DFT results

diamond-cubic germanium, Sb–vacancy defect pair (SbGe–VGe), at the measured lattice, charge 0, spin 1/2, about Cs symmetry, nucleus: Ge with 4 Ge at 2.45 to 2.49 Å, 5.98 Å from the atom with the most spin, mean of 2 alike by DD-PBE0 on HSE06 geometries (remark: the isotropic part lacks core polarization) → ⁷³Ge Fermi contact hyperfine interaction -14.0 MHz, anisotropic ⁷³Ge hyperfine coupling constant b (A∥ = a + 2b) -1.00 MHz
rutile germania, N–N defect pair (NO–NO), charge +1, spin 1/2, about C1 symmetry, nucleus: Ge with 5 O at 1.87 to 1.89 Å and 1 N at 2.08 Å, 3.11 Å from the atom with the most spin by DFT-HSE06 (remark: this charge is never the stable one; the isotropic part lacks core polarization) → ⁷³Ge Fermi contact hyperfine interaction -22.3 MHz, anisotropic ⁷³Ge hyperfine coupling constant b (A∥ = a + 2b) -1.87 MHz